Calculated properties

PtRe2Se2Te4 (space group P-6m2) by vdW-DF => magnetic moment 0.0 μB/atom
Y2O3 (space group Ia-3), on the lattice of La2O3 by HSE06 hybrid DFT => theoretical direct gap Eg,dir 4.887 eV; vs lab value: unstrained Y2O3 (cubic, Ia-3): band gap = 5.6 eV
In4B2N4AsP (space group Cm) by HSE06 hybrid DFT (remark: doubtful: it includes the strain energy of another functional's geometry) => formation energy per atom -0.1 eV per atom
Sr2Co3O5 (space group Cmmm) by DFT (PBEsol) => magnetic moment 0.4 μB/atom
Pb2Bi2S5 (space group P-3m1) by r2SCAN+rVV10 => average volume per atom 26 Å^3/atom
Ti7AlN2 (space group Fm-3m) by HSE06 hybrid DFT => K0 181 GPa
Na2CaGe (space group Fm-3m) by HSE06 hybrid DFT => min. optical phonon freq. at Γ (imag. as negative) 83.47 cm⁻¹
AgCd2AlSe4 (space group P1), P1 order with 50% unlike pairs by DFT (PBEsol) => total-energy difference E − E(ordered Cm) 0.053 meV/atom
ordered RhAsTe0.75Se0.25 (space group R3) by DFT (PBEsol) => electron effective mass m* 0.39 m0
Ag2HfWO6 (space group R3) by HSE06 hybrid DFT => theoretical direct gap Eg,dir 3.697 eV
CH7In3O (space group P-1) by rVV10 (remark: without LO-TO splitting) => highest-frequency Γ mode without LO–TO splitting 2063 cm⁻¹
Ti3S4Te2 (space group P-3m1) by r2SCAN+D3(BJ) => average volume per atom 22 Å^3/atom
C6H3Cl2NO2 (space group P21/m), at 4 GPa by PET-OMat-S+D3(BJ) (machine-learned potential) => min. optical phonon freq. at Γ (imag. as negative) 44.06 cm⁻¹
MgPb3Se2Te2 (space group R3m) by GFN1-xTB (tight binding) => K0 74 GPa
VSn2PtS8 (space group P2/m), -3.6% uniaxial strain along [100] by HSE06 hybrid DFT (remark: doubtful: the cells may be in different spin or electronic states, so their differences needn't come from the stated change) => magnetic moment 0.1 μB/atom
RbLiIrCl6 (space group P-31m) by r2SCAN meta-GGA => density of states N(E) averaged over approximately EF ± 0.4 eV 0.344 states/eV per atom, total-energy difference E − E(ordered P312) 186.7 meV/atom
Ga2ScAlO6 (space group C2/m) by SevenNet-0+D3(BJ) (machine-learned potential) (remark: without LO-TO splitting) => highest-frequency Γ mode without LO–TO splitting 720 cm⁻¹
ZrSc3N4 (space group Pm-3m) by DFT (PBEsol) => K0 231 GPa
Ir6Ge2Si (space group P-62m) by PET-OMat-S (machine-learned potential) => formation energy per atom 0.0 eV per atom
HfPtAu7 (space group Imm2) by DFT (PBEsol) => average volume per atom 17 Å^3/atom
TiRh (space group P4/mmm), +1.5% uniaxial strain along [001] by DFT-LDA => Fermi velocity averaged over the Fermi surface 3.636 10⁵ m/s, total energy per atom referenced to zero strain 1.652 meV/atom, uniaxial normal stress (compression negative) 2.341 GPa
Heusler-type Mn3Si, +1% biaxial strain in the (001) plane, other dimensions held by MVS => density of states N(E) averaged over approximately EF ± 0.2 eV 0.670 states/eV per atom, Fermi velocity averaged over the Fermi surface 2.012 10⁵ m/s, spin polarization near the Fermi level 53.49 %, maximum atom-resolved spin moment 2.710 μ_B; vs lab value: unstrained Mn3Si (D0_3, Fm-3m): ordered moment = 1.72 μB (for Mn, 4.2 K, C site)
Pt4PdNi5 (space group P4/mmm) by DFT-LDA => elastic modulus C13 206.8 GPa, elastic modulus C33 292.1 GPa, elastic modulus C44 138.6 GPa, maximum atom-resolved spin moment 0.651 μ_B, magnetocrystalline anisotropy per atom (positive favours an easy axis over an easy plane) 0.520 meV/atom, uniaxial magnetocrystalline anisotropy constant Ku (positive for easy axis) 6.695 MJ/m³
LuMn4Cu3O12 (space group Im-3), on the lattice of LuV4Cu3O12 by HSE06 hybrid DFT (remark: doubtful) => magnetic moment 0.5 μB/atom